Relaxed structures from a DFT study of a vacancy of Si next to interstitial O in SiGe (F-43m)

They can include metastable forms and reference structures, such as a clean host or a free molecule. Learned potentials proposed many of the starting structures, and made any amorphous part.

A periodic cell (Ge108OSi107, charge -1, net moment 1 μB), relaxed in HSE06:
216
Lattice="-0.0001 0 -16.6403 16.6402 0 0.0001 0 -16.6402 0" pbc="T T T"
Ge 0.002 -16.629 -16.629
Ge 0.004 -5.537 -16.637
Ge 11.091 -5.511 -16.634
Ge 8.193 -2.857 -16.625
O 12.219 -16.423 -16.425
Si 12.538 -4.078 -15.351
Si 6.927 -15.267 -15.268
Si 12.668 -15.317 -15.317
Si 1.392 -15.25 -15.25
Si 4.167 -12.48 -15.257
Si 9.724 -12.519 -15.275
Si 1.39 -9.7 -15.251
Si 6.948 -9.716 -15.257
Si 12.48 -9.707 -15.256
Si 9.715 -6.922 -15.256
Si 15.252 -6.923 -15.256
Si 9.64 -1.502 -15.312
Si 15.245 -1.413 -15.289
Si 15.29 -12.448 -15.246
Si 4.144 -6.957 -15.245
Si 1.392 -4.167 -15.244
Si 6.853 -4.214 -15.224
Si 4.148 -1.391 -15.249
Ge 11.134 -13.962 -13.962
Ge 0.014 -13.859 -13.86
Ge 5.551 -13.872 -13.872
Ge 2.78 -11.09 -13.868
Ge 8.338 -11.119 -13.883
Ge 13.87 -11.092 -13.867
Ge 5.557 -8.33 -13.867
Ge 11.095 -8.317 -13.869
Ge 16.633 -8.317 -13.866
Ge 2.773 -5.555 -13.857
Ge 8.318 -5.549 -13.864
Ge 13.855 -5.512 -13.906
Ge 11.118 -2.783 -13.912
Ge 16.638 -2.771 -13.88
Ge 2.771 0.001 -13.86
Ge 8.337 -0.019 -13.916
Ge 5.52 -2.779 -13.849
Ge 13.951 -0.011 -13.827
Si 4.167 -15.257 -12.48
Si 9.724 -15.274 -12.52
Si 1.397 -12.475 -12.475
Si 6.941 -12.487 -12.487
Si 12.481 -12.525 -12.526
Si 4.165 -9.707 -12.479
Si 9.714 -9.719 -12.489
Si 15.248 -9.703 -12.473
Si 1.376 -6.933 -12.472
Si 6.94 -6.94 -12.475
Si 12.486 -6.916 -12.498
Si 4.146 -4.167 -12.457
Si 9.724 -4.152 -12.499
Si 15.249 -4.155 -12.494
Si 1.382 -1.391 -12.479
Si 6.949 -1.396 -12.5
Si 12.485 -1.378 -12.504
Si 15.29 -15.246 -12.449
Ge 2.78 -13.868 -11.091
Ge 8.338 -13.882 -11.119
Ge 13.87 -13.867 -11.093
Ge 0.001 -11.09 -11.091
Ge 5.553 -11.097 -11.098
Ge 11.107 -11.112 -11.112
Ge 2.773 -8.319 -11.093
Ge 8.329 -8.331 -11.094
Ge 13.862 -8.307 -11.092
Ge 5.553 -5.55 -11.086
Ge 11.096 -5.544 -11.099
Ge 16.625 -5.541 -11.09
Ge 2.758 -2.775 -11.08
Ge 8.335 -2.775 -11.103
Ge 13.857 -2.773 -11.104
Ge 0.014 -0.004 -11.074
Ge 5.563 -0.005 -11.105
Ge 11.1 -0.004 -11.104
Si 1.39 -15.25 -9.7
Si 6.948 -15.257 -9.717
Si 12.48 -15.255 -9.708
Si 4.165 -12.479 -9.707
Si 9.714 -12.489 -9.72
Si 15.248 -12.473 -9.703
Si 1.385 -9.702 -9.703
Si 6.935 -9.708 -9.708
Si 12.478 -9.7 -9.7
Si 4.157 -6.931 -9.703
Si 9.713 -6.933 -9.708
Si 15.241 -6.923 -9.692
Si 1.363 -4.155 -9.692
Si 6.948 -4.159 -9.708
Si 12.477 -4.155 -9.704
Si 4.166 -1.387 -9.716
Si 9.714 -1.386 -9.709
Si 15.24 -1.385 -9.705
Ge 5.557 -13.867 -8.33
Ge 11.095 -13.868 -8.317
Ge 16.633 -13.866 -8.317
Ge 2.773 -11.092 -8.32
Ge 8.329 -11.094 -8.331
Ge 13.862 -11.092 -8.308
Ge 5.546 -8.32 -8.32
Ge 11.1 -8.29 -8.291
Ge 16.634 -8.315 -8.316
Ge 2.763 -5.544 -8.319
Ge 8.333 -5.547 -8.313
Ge 13.858 -5.53 -8.298
Ge 5.551 -2.775 -8.328
Ge 11.097 -2.766 -8.31
Ge 16.614 -2.768 -8.301
Ge 2.771 -0.002 -8.33
Ge 8.329 0.001 -8.318
Ge 13.858 0 -8.309
Si 4.144 -15.245 -6.958
Si 9.714 -15.256 -6.922
Si 15.252 -15.256 -6.923
Si 1.376 -12.471 -6.933
Si 6.94 -12.475 -6.94
Si 12.486 -12.497 -6.917
Si 4.157 -9.703 -6.932
Si 9.713 -9.707 -6.934
Si 15.241 -9.692 -6.924
Si 1.375 -6.926 -6.927
Si 6.937 -6.934 -6.934
Si 12.466 -6.869 -6.87
Si 4.158 -4.159 -6.94
Si 9.711 -4.149 -6.917
Si 15.222 -4.141 -6.893
Si 1.381 -1.382 -6.936
Si 6.927 -1.382 -6.939
Si 12.472 -1.38 -6.908
Ge 2.773 -13.856 -5.555
Ge 5.553 -11.086 -5.551
Ge 5.54 -5.552 -5.552
Ge 2.765 -2.777 -5.557
Ge 5.507 -0.001 -5.581
Ge 0.004 -16.637 -5.538
Ge 11.091 -16.634 -5.512
Ge 8.318 -13.864 -5.55
Ge 13.855 -13.905 -5.512
Ge 11.096 -11.098 -5.544
Ge 16.625 -11.09 -5.541
Ge 2.763 -8.319 -5.545
Ge 8.333 -8.312 -5.547
Ge 13.858 -8.298 -5.531
Ge 16.628 -5.537 -5.537
Ge 8.305 -2.775 -5.548
Ge 13.862 -2.728 -5.483
Ge 11.104 -5.432 -5.432
Si 1.392 -15.244 -4.167
Si 6.853 -15.224 -4.215
Si 4.146 -12.457 -4.167
Si 9.724 -12.499 -4.153
Si 15.249 -12.493 -4.156
Si 1.363 -9.692 -4.156
Si 6.948 -9.707 -4.16
Si 12.477 -9.703 -4.155
Si 4.158 -6.94 -4.16
Si 1.386 -4.158 -4.158
Si 6.919 -4.163 -4.164
Si 4.142 -1.386 -4.17
Si 9.653 -1.365 -4.153
Si 12.537 -15.35 -4.08
Si 9.711 -6.916 -4.149
Si 15.222 -6.893 -4.141
Si 15.254 -1.337 -4.11
Si 12.453 -3.964 -3.964
Ge 8.193 -16.624 -2.857
Ge 11.118 -13.911 -2.783
Ge 16.639 -13.88 -2.771
Ge 5.52 -13.848 -2.78
Ge 2.758 -11.08 -2.776
Ge 8.335 -11.103 -2.775
Ge 13.857 -11.104 -2.773
Ge 5.551 -8.327 -2.775
Ge 11.097 -8.309 -2.766
Ge 16.614 -8.301 -2.769
Ge 2.765 -5.556 -2.778
Ge 8.306 -5.547 -2.775
Ge 0.002 -2.776 -2.776
Ge 5.518 -2.784 -2.785
Ge 2.765 0 -2.775
Ge 13.863 -5.482 -2.728
Ge 13.795 -0.185 -2.581
Ge 10.995 -2.493 -2.494
Si 9.64 -15.312 -1.503
Si 15.246 -15.288 -1.411
Si 4.148 -15.249 -1.391
Si 1.382 -12.479 -1.391
Si 6.949 -12.5 -1.396
Si 12.485 -12.503 -1.379
Si 4.166 -9.715 -1.388
Si 9.714 -9.708 -1.386
Si 15.24 -9.705 -1.385
Si 1.381 -6.935 -1.382
Si 6.928 -6.938 -1.382
Si 12.472 -6.907 -1.38
Si 4.142 -4.17 -1.387
Si 9.654 -4.152 -1.365
Si 1.378 -1.383 -1.384
Si 6.893 -1.398 -1.398
Si 15.253 -4.109 -1.336
Ge 10.803 -0.577 -0.578
Ge 13.792 -2.577 -0.189
Ge 2.771 -13.859 0.001
Ge 8.337 -13.915 -0.019
Ge 13.951 -13.826 -0.01
Ge 0.015 -11.073 -0.004
Ge 5.563 -11.105 -0.006
Ge 11.1 -11.104 -0.005
Ge 2.771 -8.33 -0.003
Ge 8.329 -8.317 0
Ge 13.858 -8.309 0
Ge 5.508 -5.58 -0.001
Ge 2.765 -2.775 0
Ge 5.526 -0.005 -0.005
